Relaxed structures from a DFT study of Al substituting for Si at the coincidence interface of C54 TiSi2(001) with Ta-terminated WC-type TaN(0001)

They can include metastable forms and reference structures, such as a clean host or a free molecule. Learned potentials proposed many of the starting structures, and made any amorphous part.

A periodic cell (AlN57Si83Ta76Ti42), relaxed in r2SCAN with the first 59 atoms held:
259
Lattice="11.873 4.1324 0 2.3153 12.3972 0 0.4343 0.3208 24.1686" pbc="T T T"
Si 9.677 5.184 0.043
Si 1.862 6.778 0.019
Si 11.534 9.243 0.044
Si 6.886 9.517 0.03
Si 9.254 13.651 0
Si 4.654 2.365 0.056
Si 4.646 5.151 0.074
Si 6.914 6.719 0.055
Si 11.966 6.687 0.053
Ti 7.105 4.066 0.214
Ti 4.449 7.797 0.209
Si 2.211 9.549 0.192
Ti 6.93 12.13 0.25
Si 11.642 14.684 0.176
Ti 2.358 3.856 0.275
Ti 9.185 8.05 0.252
Ti 11.47 12.011 0.262
Ti 2.332 12.211 0.251
Si 2.337 1.17 0.476
Si 9.191 10.695 0.472
N 4.454 2.196 20.539
N 1.575 2.393 20.547
N 8.96 4.377 20.502
N 6.085 4.59 20.497
N 3.201 4.788 20.518
N 10.556 6.762 20.51
N 7.686 6.989 20.485
N 4.837 7.207 20.481
N 1.982 7.398 20.511
N 12.201 9.172 20.499
N 9.325 9.377 20.541
N 6.466 9.595 20.469
N 3.54 9.807 20.475
N 8.063 11.978 20.526
N 5.159 12.203 20.525
N 12.563 14.166 20.527
N 9.671 14.342 20.477
N 14.159 16.542 20.509
N 10.945 11.767 20.552
Ta 7.452 3.585 21.884
Ta 4.952 8.907 21.865
Ta 6.556 11.261 21.943
Ta 8.157 13.649 21.947
Ta 4.6 3.892 22.011
Ta 1.677 4.059 21.974
Ta 11.893 5.793 21.985
Ta 8.993 6.063 21.969
Ta 6.201 6.26 21.992
Ta 3.402 6.442 21.974
Ta 10.73 8.451 21.969
Ta 7.803 8.623 21.984
Ta 2.095 9.028 22.011
Ta 12.369 10.837 21.98
Ta 3.634 11.432 21.972
Ta 11.091 13.462 21.982
Ta 12.641 15.888 22.016
Ta 2.965 1.464 22.104
Ta 9.436 11.041 22.095
Si 5.025 10.939 24.163
Ti 3.36 5.93 2.217
Ti 8.182 5.935 2.208
Si 8.251 3.193 2.305
Si 5.749 4.531 2.289
Si 10.541 4.514 2.31
Si 0.975 4.562 2.291
Si 5.795 7.334 2.286
Si 10.565 7.311 2.263
Si 3.294 8.668 2.298
Ti 5.724 10.061 2.285
Si 12.859 11.487 2.322
Ti 8.132 14.21 2.31
Ti 1.027 1.832 2.394
Si 3.487 3.166 2.385
Si 8.054 8.708 2.356
Ti 10.513 10.042 2.388
Si 3.422 11.463 2.381
Si 8.1 11.486 2.418
Si 5.763 12.797 2.427
Si 10.434 12.809 2.403
Ti 12.867 14.201 2.372
Si 8.121 4.559 4.435
Ti 5.77 5.929 4.445
Ti 10.542 5.935 4.431
Si 3.422 7.301 4.43
Si 8.188 7.305 4.416
Si 5.7 8.653 4.426
Si 1.013 0.41 4.479
Ti 3.418 1.814 4.522
Si 1.072 3.229 4.497
Si 5.835 3.218 4.477
Si 3.358 4.562 4.458
Si 10.474 8.64 4.473
Ti 3.363 10.042 4.461
Ti 8.109 10.062 4.483
Ti 12.88 10.064 4.462
Si 5.764 11.425 4.478
Si 10.513 11.455 4.49
Si 8.077 12.844 4.504
Si 12.837 12.812 4.481
Ti 10.482 14.232 4.486
Si 12.882 15.596 4.484
Ti 6.946 7.992 6.543
Si 2.171 2.505 6.642
Si 6.934 2.51 6.641
Ti 4.582 3.871 6.627
Ti 9.354 3.88 6.618
Si 2.236 5.247 6.632
Si 7.001 5.25 6.612
Si 11.758 5.296 6.58
Si 4.523 6.588 6.596
Si 9.295 6.571 6.552
Ti 2.19 7.972 6.585
Ti 11.695 8.009 6.614
Si 4.592 9.354 6.566
Si 9.35 9.404 6.562
Si 2.159 10.741 6.578
Si 11.667 10.744 6.591
Si 6.91 10.769 6.59
Ti 4.561 12.14 6.574
Ti 9.31 12.169 6.602
Si 6.973 13.545 6.64
Si 11.709 13.528 6.589
Ti 9.311 7.988 8.614
Si 4.588 10.711 8.646
Si 2.304 1.099 8.697
Si 6.861 6.639 8.679
Si 2.237 9.389 8.675
Si 6.932 9.394 8.654
Si 9.245 10.739 8.665
Ti 11.678 12.137 8.696
Ti 14.04 16.287 8.676
Si 4.579 2.469 8.797
Si 4.607 5.281 8.775
Si 9.395 5.272 8.818
Si 2.11 6.615 8.763
Si 11.694 6.628 8.76
Ti 4.541 7.992 8.768
Si 11.663 9.409 8.762
Ti 6.951 12.135 8.779
Si 9.38 13.54 8.766
Si 11.676 14.854 8.753
Ti 2.189 3.872 8.854
Ti 7.004 3.885 8.855
Si 8.071 8.596 10.597
Si 3.482 11.49 10.593
Ti 1.203 1.772 10.806
Ti 7.953 5.959 10.818
Ti 10.305 10.005 10.815
Ti 5.767 10.06 10.822
Ti 13.031 14.283 10.813
Ti 3.225 5.704 10.857
Si 12.863 11.609 10.882
Si 10.449 12.662 10.874
Ti 8.26 14.41 10.867
Si 3.473 3.071 11.007
Si 8.507 3.126 11.031
Si 10.802 4.607 11.046
Si 5.7 4.651 11.017
Al 10.373 7.156 10.962
Si 5.7 7.457 11.043
Si 5.778 12.681 11.035
Si 3.405 8.548 11.066
Si 12.486 8.778 11.077
Si 8.076 11.607 11.09
Ta 7.826 8.643 13.141
Ta 3.665 11.467 13.136
Ta 2.981 1.501 13.244
Ta 12.359 10.76 13.235
Ta 11.026 13.489 13.22
Ta 7.373 3.661 13.272
Ta 4.582 3.864 13.257
Ta 1.781 4.048 13.278
Ta 11.929 5.804 13.274
Ta 9.11 6.043 13.276
Ta 6.186 6.229 13.253
Ta 10.752 8.453 13.285
Ta 4.947 8.87 13.294
Ta 2.025 9.036 13.261
Ta 9.471 11.072 13.269
Ta 6.54 11.255 13.301
Ta 12.594 15.785 13.265
Ta 3.342 6.51 13.368
Ta 8.146 13.588 13.361
N 1.585 2.396 14.736
N 8.941 4.361 14.732
N 7.709 6.983 14.695
N 12.24 9.135 14.743
N 9.327 9.376 14.697
N 6.449 9.586 14.716
N 3.545 9.811 14.71
N 10.95 11.77 14.717
N 5.154 12.203 14.707
N 12.546 14.143 14.729
N 9.659 14.374 14.738
N 14.147 16.529 14.696
N 4.466 2.194 14.753
N 6.068 4.592 14.753
N 3.219 4.812 14.764
N 10.586 6.777 14.751
N 4.85 7.202 14.765
N 1.93 7.409 14.762
N 8.056 11.95 14.771
Ta 7.828 8.647 16.143
Ta 3.665 11.473 16.143
Ta 2.965 1.462 16.176
Ta 7.466 3.64 16.17
Ta 4.583 3.856 16.186
Ta 1.71 4.069 16.183
Ta 11.96 5.813 16.169
Ta 9.083 6.038 16.162
Ta 6.21 6.259 16.17
Ta 3.326 6.471 16.192
Ta 10.705 8.427 16.172
Ta 4.942 8.868 16.164
Ta 2.056 9.082 16.169
Ta 12.318 10.819 16.174
Ta 9.44 11.031 16.175
Ta 6.552 11.252 16.172
Ta 11.049 13.424 16.167
Ta 8.165 13.641 16.19
Ta 12.657 15.82 16.164
N 4.462 2.188 17.636
N 1.587 2.403 17.634
N 8.967 4.367 17.614
N 6.085 4.584 17.621
N 3.205 4.797 17.635
N 10.582 6.761 17.622
N 7.706 6.984 17.612
N 4.828 7.198 17.618
N 1.942 7.413 17.628
N 12.202 9.152 17.628
N 9.322 9.373 17.62
N 6.446 9.59 17.609
N 3.553 9.812 17.607
N 10.937 11.76 17.626
N 8.057 11.974 17.629
N 5.164 12.2 17.62
N 12.549 14.153 17.62
N 9.669 14.366 17.623
N 14.16 16.544 17.614
Ta 4.942 8.868 19.047
Ta 2.963 1.465 19.099
Ta 7.467 3.638 19.058
Ta 4.583 3.854 19.083
Ta 1.703 4.073 19.084
Ta 11.956 5.817 19.078
Ta 9.082 6.037 19.066
Ta 6.203 6.253 19.061
Ta 3.327 6.465 19.075
Ta 10.699 8.432 19.076
Ta 7.826 8.654 19.059
Ta 2.059 9.082 19.072
Ta 12.321 10.82 19.08
Ta 9.443 11.037 19.096
Ta 6.556 11.259 19.067
Ta 3.668 11.477 19.063
Ta 11.054 13.423 19.075
Ta 8.168 13.641 19.077
Ta 12.662 15.82 19.073

A periodic cell (AlN57Si83Ta76Ti42), relaxed in r2SCAN with the first 59 atoms held:
259
Lattice="11.873 4.1324 0 2.3153 12.3972 0 0.4343 0.3208 24.1686" pbc="T T T"
Si 9.677 5.184 0.043
Si 1.862 6.778 0.019
Si 11.534 9.243 0.044
Si 6.886 9.517 0.03
Si 9.254 13.651 0
Si 4.654 2.365 0.056
Si 4.646 5.151 0.074
Si 6.914 6.719 0.055
Si 11.966 6.687 0.053
Ti 7.105 4.066 0.214
Ti 4.449 7.797 0.209
Si 2.211 9.549 0.192
Ti 6.93 12.13 0.25
Si 11.642 14.684 0.176
Ti 2.358 3.856 0.275
Ti 9.185 8.05 0.252
Ti 11.47 12.011 0.262
Ti 2.332 12.211 0.251
Si 2.337 1.17 0.476
Si 9.191 10.695 0.472
N 4.454 2.196 20.539
N 1.575 2.393 20.547
N 8.96 4.377 20.502
N 6.085 4.59 20.497
N 3.201 4.788 20.518
N 10.556 6.762 20.51
N 7.686 6.989 20.485
N 4.837 7.207 20.481
N 1.982 7.398 20.511
N 12.201 9.172 20.499
N 9.325 9.377 20.541
N 6.466 9.595 20.469
N 3.54 9.807 20.475
N 8.063 11.978 20.526
N 5.159 12.203 20.525
N 12.563 14.166 20.527
N 9.671 14.342 20.477
N 14.159 16.542 20.509
N 10.945 11.767 20.552
Ta 7.452 3.585 21.884
Ta 4.952 8.907 21.865
Ta 6.556 11.261 21.943
Ta 8.157 13.649 21.947
Ta 4.6 3.892 22.011
Ta 1.677 4.059 21.974
Ta 11.893 5.793 21.985
Ta 8.993 6.063 21.969
Ta 6.201 6.26 21.992
Ta 3.402 6.442 21.974
Ta 10.73 8.451 21.969
Ta 7.803 8.623 21.984
Ta 2.095 9.028 22.011
Ta 12.369 10.837 21.98
Ta 3.634 11.432 21.972
Ta 11.091 13.462 21.982
Ta 12.641 15.888 22.016
Ta 2.965 1.464 22.104
Ta 9.436 11.041 22.095
Si 5.025 10.939 24.163
Ti 3.356 5.924 2.216
Ti 8.179 5.929 2.209
Si 8.246 3.187 2.306
Si 5.746 4.524 2.289
Si 10.537 4.509 2.31
Si 0.971 4.556 2.292
Si 5.791 7.327 2.287
Si 10.561 7.306 2.269
Si 3.29 8.662 2.297
Ti 5.719 10.053 2.283
Si 12.854 11.478 2.322
Ti 8.128 14.202 2.311
Ti 1.023 1.825 2.396
Si 3.483 3.159 2.383
Si 8.05 8.7 2.358
Ti 10.508 10.033 2.392
Si 3.418 11.456 2.38
Si 8.095 11.476 2.421
Si 5.761 12.789 2.425
Si 10.43 12.8 2.404
Ti 12.862 14.194 2.371
Si 8.112 4.552 4.436
Ti 5.763 5.921 4.447
Ti 10.533 5.926 4.436
Si 3.414 7.293 4.43
Si 8.183 7.296 4.423
Si 5.695 8.645 4.425
Si 1.003 0.401 4.481
Ti 3.408 1.808 4.516
Si 1.062 3.221 4.503
Si 5.832 3.208 4.479
Si 3.35 4.554 4.456
Si 10.468 8.632 4.487
Ti 3.356 10.034 4.459
Ti 8.109 10.047 4.49
Ti 12.872 10.056 4.463
Si 5.755 11.414 4.472
Si 10.506 11.448 4.495
Si 8.073 12.834 4.504
Si 12.83 12.804 4.48
Ti 10.476 14.223 4.486
Si 12.877 15.587 4.481
Ti 6.932 7.976 6.544
Si 2.162 2.492 6.645
Ti 4.575 3.862 6.622
Ti 9.341 3.86 6.612
Si 2.227 5.231 6.629
Si 6.989 5.234 6.614
Si 11.749 5.284 6.584
Si 4.512 6.577 6.596
Si 9.281 6.56 6.565
Ti 2.18 7.96 6.585
Ti 11.685 7.99 6.629
Si 4.582 9.342 6.563
Si 9.338 9.382 6.595
Si 2.15 10.73 6.576
Si 11.655 10.729 6.593
Si 6.906 10.759 6.574
Ti 4.555 12.133 6.572
Ti 9.301 12.148 6.61
Si 6.963 13.546 6.623
Si 11.699 13.511 6.59
Si 6.926 2.483 6.651
Si 6.898 9.406 8.646
Si 4.555 10.705 8.64
Si 2.292 1.086 8.707
Si 6.863 6.628 8.683
Ti 9.326 7.946 8.675
Si 2.224 9.38 8.672
Si 9.231 10.735 8.706
Ti 6.906 12.135 8.711
Ti 11.678 12.123 8.701
Ti 14.027 16.277 8.676
Si 4.572 2.458 8.789
Si 9.379 5.223 8.794
Si 4.613 5.266 8.771
Si 2.111 6.597 8.76
Si 11.669 6.607 8.795
Ti 4.535 7.983 8.769
Si 11.671 9.409 8.75
Si 9.35 13.481 8.806
Si 11.661 14.835 8.751
Ti 2.18 3.86 8.855
Ti 6.992 3.862 8.857
Si 8.009 8.641 10.584
Si 3.475 11.503 10.598
Ti 1.188 1.775 10.815
Ti 7.995 5.987 10.806
Ti 10.33 9.911 10.821
Ti 5.689 10.029 10.817
Ti 13.013 14.258 10.81
Ti 3.259 5.715 10.854
Si 12.888 11.586 10.868
Si 10.441 12.559 10.932
Ti 8.249 14.426 10.874
Si 3.467 3.069 11.002
Si 8.508 3.127 11.029
Si 10.796 4.609 11.02
Si 5.729 4.657 11.015
Si 10.346 7.172 11.032
Si 5.694 7.438 11.037
Al 8.08 11.452 11.008
Si 5.856 12.685 11.029
Si 3.397 8.517 11.072
Si 12.569 8.804 11.053
Ta 7.824 8.669 13.128
Ta 3.661 11.47 13.141
Ta 2.985 1.499 13.24
Ta 12.361 10.765 13.232
Ta 11.03 13.501 13.229
Ta 7.38 3.67 13.269
Ta 4.586 3.867 13.252
Ta 1.789 4.044 13.278
Ta 11.937 5.8 13.274
Ta 9.114 6.06 13.266
Ta 6.194 6.233 13.253
Ta 10.758 8.439 13.267
Ta 4.94 8.866 13.294
Ta 2.022 9.04 13.264
Ta 9.491 11.076 13.274
Ta 6.534 11.263 13.31
Ta 12.598 15.798 13.257
Ta 3.34 6.511 13.37
Ta 8.151 13.588 13.367
N 1.586 2.395 14.735
N 8.944 4.37 14.726
N 10.586 6.78 14.745
N 7.713 6.988 14.692
N 12.243 9.137 14.737
N 9.334 9.378 14.69
N 6.45 9.589 14.712
N 3.546 9.814 14.711
N 10.956 11.776 14.722
N 5.154 12.206 14.713
N 12.549 14.15 14.73
N 9.662 14.381 14.741
N 14.148 16.533 14.699
N 4.466 2.196 14.751
N 6.07 4.595 14.751
N 3.222 4.812 14.764
N 4.851 7.202 14.764
N 1.93 7.412 14.763
N 8.057 11.952 14.775
Ta 7.831 8.649 16.139
Ta 3.665 11.475 16.145
Ta 2.966 1.464 16.176
Ta 7.468 3.644 16.168
Ta 4.585 3.858 16.184
Ta 1.711 4.071 16.181
Ta 11.961 5.816 16.168
Ta 9.084 6.042 16.16
Ta 6.212 6.262 16.168
Ta 3.328 6.472 16.191
Ta 10.707 8.43 16.168
Ta 4.944 8.87 16.164
Ta 2.057 9.085 16.17
Ta 12.32 10.821 16.173
Ta 9.442 11.034 16.175
Ta 6.554 11.254 16.174
Ta 11.051 13.428 16.169
Ta 8.167 13.644 16.19
Ta 12.658 15.824 16.162
N 4.463 2.189 17.636
N 1.588 2.404 17.633
N 8.968 4.37 17.613
N 6.086 4.586 17.62
N 3.207 4.799 17.634
N 10.583 6.763 17.62
N 7.708 6.986 17.611
N 4.829 7.199 17.618
N 1.943 7.415 17.628
N 12.203 9.153 17.626
N 9.324 9.374 17.618
N 6.447 9.591 17.608
N 3.554 9.813 17.608
N 10.939 11.761 17.626
N 8.059 11.975 17.63
N 5.165 12.202 17.621
N 12.55 14.156 17.62
N 9.67 14.369 17.623
N 14.16 16.547 17.614
Ta 4.943 8.868 19.047
Ta 2.964 1.466 19.099
Ta 7.468 3.64 19.058
Ta 4.584 3.855 19.083
Ta 1.704 4.074 19.084
Ta 11.956 5.818 19.078
Ta 9.082 6.038 19.065
Ta 6.203 6.254 19.06
Ta 3.328 6.465 19.075
Ta 10.7 8.433 19.075
Ta 7.827 8.655 19.058
Ta 2.059 9.083 19.072
Ta 12.322 10.821 19.079
Ta 9.444 11.038 19.096
Ta 6.556 11.26 19.067
Ta 3.669 11.477 19.063
Ta 11.055 13.424 19.075
Ta 8.168 13.642 19.077
Ta 12.662 15.821 19.072

A periodic cell (AlN57Si83Ta76Ti42), relaxed in r2SCAN with the first 59 atoms held:
259
Lattice="11.873 4.1324 0 2.3153 12.3972 0 0.4343 0.3208 24.1686" pbc="T T T"
Si 9.677 5.184 0.043
Si 1.862 6.778 0.019
Si 11.534 9.243 0.044
Si 6.886 9.517 0.03
Si 9.254 13.651 0
Si 4.654 2.365 0.056
Si 4.646 5.151 0.074
Si 6.914 6.719 0.055
Si 11.966 6.687 0.053
Ti 7.105 4.066 0.214
Ti 4.449 7.797 0.209
Si 2.211 9.549 0.192
Ti 6.93 12.13 0.25
Si 11.642 14.684 0.176
Ti 2.358 3.856 0.275
Ti 9.185 8.05 0.252
Ti 11.47 12.011 0.262
Ti 2.332 12.211 0.251
Si 2.337 1.17 0.476
Si 9.191 10.695 0.472
N 4.454 2.196 20.539
N 1.575 2.393 20.547
N 8.96 4.377 20.502
N 6.085 4.59 20.497
N 3.201 4.788 20.518
N 10.556 6.762 20.51
N 7.686 6.989 20.485
N 4.837 7.207 20.481
N 1.982 7.398 20.511
N 12.201 9.172 20.499
N 9.325 9.377 20.541
N 6.466 9.595 20.469
N 3.54 9.807 20.475
N 8.063 11.978 20.526
N 5.159 12.203 20.525
N 12.563 14.166 20.527
N 9.671 14.342 20.477
N 14.159 16.542 20.509
N 10.945 11.767 20.552
Ta 7.452 3.585 21.884
Ta 4.952 8.907 21.865
Ta 6.556 11.261 21.943
Ta 8.157 13.649 21.947
Ta 4.6 3.892 22.011
Ta 1.677 4.059 21.974
Ta 11.893 5.793 21.985
Ta 8.993 6.063 21.969
Ta 6.201 6.26 21.992
Ta 3.402 6.442 21.974
Ta 10.73 8.451 21.969
Ta 7.803 8.623 21.984
Ta 2.095 9.028 22.011
Ta 12.369 10.837 21.98
Ta 3.634 11.432 21.972
Ta 11.091 13.462 21.982
Ta 12.641 15.888 22.016
Ta 2.965 1.464 22.104
Ta 9.436 11.041 22.095
Si 5.025 10.939 24.163
Ti 3.357 5.931 2.211
Ti 8.181 5.932 2.208
Si 8.249 3.188 2.304
Si 5.749 4.528 2.286
Si 10.54 4.513 2.311
Si 0.974 4.557 2.295
Si 5.795 7.332 2.285
Si 10.563 7.308 2.268
Si 3.292 8.667 2.298
Ti 5.722 10.057 2.284
Si 12.856 11.483 2.323
Ti 8.131 14.202 2.306
Ti 1.027 1.83 2.398
Si 3.487 3.163 2.379
Si 8.053 8.703 2.358
Ti 10.51 10.037 2.394
Si 3.421 11.46 2.381
Si 8.1 11.481 2.421
Si 5.762 12.792 2.425
Si 10.432 12.805 2.407
Ti 12.866 14.199 2.372
Si 3.344 4.564 4.441
Si 8.117 4.556 4.435
Ti 5.763 5.925 4.443
Ti 10.538 5.932 4.437
Si 3.416 7.301 4.429
Si 8.189 7.301 4.421
Si 5.696 8.649 4.427
Si 1.007 0.407 4.483
Ti 3.41 1.81 4.515
Si 1.07 3.22 4.514
Si 5.833 3.208 4.463
Si 10.477 8.634 4.488
Ti 3.359 10.04 4.463
Ti 8.113 10.053 4.489
Ti 12.874 10.062 4.462
Si 5.759 11.418 4.475
Si 10.509 11.452 4.496
Si 8.073 12.842 4.511
Si 12.833 12.81 4.482
Ti 10.476 14.229 4.492
Si 12.878 15.594 4.483
Ti 6.939 7.984 6.542
Ti 4.58 3.891 6.566
Ti 9.344 3.869 6.614
Si 2.235 5.244 6.631
Si 7.001 5.249 6.604
Si 11.758 5.292 6.584
Si 4.518 6.582 6.595
Si 9.288 6.569 6.568
Ti 2.184 7.97 6.587
Ti 11.697 8 6.638
Si 4.587 9.346 6.567
Si 9.345 9.384 6.588
Si 2.151 10.737 6.579
Si 11.661 10.736 6.594
Si 6.909 10.765 6.579
Ti 4.553 12.128 6.575
Ti 9.311 12.156 6.612
Si 6.955 13.531 6.628
Si 11.703 13.521 6.59
Si 2.212 2.505 6.671
Si 6.904 2.508 6.66
Si 6.918 9.394 8.642
Si 4.579 10.707 8.65
Si 2.288 1.068 8.711
Si 6.866 6.634 8.68
Ti 9.335 7.964 8.677
Si 2.237 9.387 8.675
Si 9.253 10.73 8.684
Ti 11.682 12.134 8.699
Ti 14.04 16.286 8.681
Al 4.596 2.48 8.805
Si 4.613 5.23 8.76
Si 9.405 5.243 8.79
Si 2.11 6.606 8.766
Si 11.671 6.615 8.793
Ti 4.54 7.98 8.769
Si 11.676 9.428 8.767
Ti 6.952 12.088 8.773
Si 9.344 13.539 8.78
Si 11.676 14.843 8.754
Ti 2.142 3.894 8.872
Ti 7.048 3.899 8.858
Si 8.012 8.618 10.594
Si 3.497 11.517 10.603
Ti 1.184 1.803 10.813
Ti 7.996 5.979 10.802
Ti 10.287 9.942 10.827
Ti 5.759 10.075 10.822
Ti 13.043 14.286 10.813
Ti 3.282 5.737 10.855
Si 12.901 11.63 10.89
Si 10.455 12.627 10.881
Ti 8.312 14.397 10.931
Si 3.491 3.071 11.035
Si 8.528 3.136 11.033
Si 5.724 4.628 11.001
Si 10.807 4.621 11.027
Si 10.344 7.179 11.027
Si 5.702 7.449 11.031
Si 5.857 12.762 11.003
Si 3.413 8.554 11.064
Si 12.556 8.851 11.063
Si 8.085 11.571 11.089
Ta 7.824 8.652 13.143
Ta 3.662 11.465 13.143
Ta 2.982 1.495 13.246
Ta 6.189 6.232 13.246
Ta 12.355 10.762 13.234
Ta 11.021 13.493 13.218
Ta 7.377 3.666 13.269
Ta 4.587 3.874 13.264
Ta 1.791 4.043 13.271
Ta 11.939 5.798 13.277
Ta 9.116 6.056 13.264
Ta 10.755 8.442 13.265
Ta 4.942 8.871 13.29
Ta 2.02 9.037 13.261
Ta 9.474 11.069 13.27
Ta 6.537 11.258 13.3
Ta 12.595 15.793 13.256
Ta 3.336 6.513 13.373
Ta 8.143 13.586 13.38
N 1.586 2.396 14.737
N 8.943 4.368 14.725
N 10.586 6.779 14.743
N 7.713 6.985 14.69
N 12.242 9.133 14.736
N 9.332 9.375 14.692
N 6.449 9.588 14.713
N 3.545 9.812 14.711
N 10.949 11.771 14.716
N 5.154 12.202 14.712
N 12.545 14.147 14.726
N 9.659 14.377 14.74
N 14.148 16.531 14.698
N 4.464 2.198 14.758
N 6.071 4.595 14.753
N 3.219 4.813 14.767
N 4.851 7.203 14.761
N 1.924 7.412 14.763
N 8.057 11.947 14.774
Ta 7.83 8.647 16.141
Ta 3.665 11.473 16.145
Ta 2.965 1.463 16.179
Ta 7.467 3.643 16.169
Ta 4.584 3.858 16.188
Ta 1.71 4.071 16.182
Ta 11.96 5.814 16.168
Ta 9.084 6.04 16.16
Ta 6.211 6.261 16.167
Ta 3.326 6.472 16.192
Ta 10.706 8.428 16.168
Ta 4.942 8.869 16.163
Ta 2.055 9.083 16.169
Ta 12.318 10.82 16.173
Ta 9.441 11.031 16.175
Ta 6.553 11.252 16.173
Ta 11.049 13.426 16.166
Ta 8.166 13.642 16.194
Ta 12.657 15.822 16.161
N 4.463 2.189 17.638
N 1.587 2.404 17.634
N 8.967 4.369 17.613
N 6.086 4.586 17.621
N 3.205 4.799 17.635
N 10.582 6.762 17.619
N 7.707 6.985 17.61
N 4.828 7.199 17.617
N 1.942 7.414 17.628
N 12.202 9.152 17.626
N 9.323 9.373 17.619
N 6.446 9.59 17.608
N 3.553 9.812 17.607
N 10.938 11.76 17.626
N 8.057 11.974 17.63
N 5.164 12.2 17.621
N 12.549 14.155 17.619
N 9.67 14.367 17.623
N 14.159 16.545 17.614
Ta 4.942 8.868 19.046
Ta 2.963 1.466 19.099
Ta 7.467 3.639 19.058
Ta 4.584 3.855 19.084
Ta 1.703 4.074 19.084
Ta 11.955 5.817 19.078
Ta 9.082 6.038 19.065
Ta 6.203 6.253 19.061
Ta 3.327 6.465 19.075
Ta 10.699 8.432 19.075
Ta 7.826 8.654 19.059
Ta 2.059 9.082 19.072
Ta 12.321 10.82 19.079
Ta 9.444 11.037 19.096
Ta 6.556 11.259 19.067
Ta 3.668 11.477 19.063
Ta 11.054 13.424 19.075
Ta 8.168 13.642 19.078
Ta 12.662 15.821 19.072
